crystal & space group & case & functional & remark & Huang–Rhys factor in charge state -1, starting from the geometry of charge state 0 \\
\hline
h-BN & #194 & N_{B} defect, overall spin moment 0 μB when the defect charge is 0, 1 μB when it is -1 & HISS & a lower electronic state was found; the same atoms are lower as another defect; one vibration describes it poorly; from an extrapolated curve; such values missed their lab check & 76 \\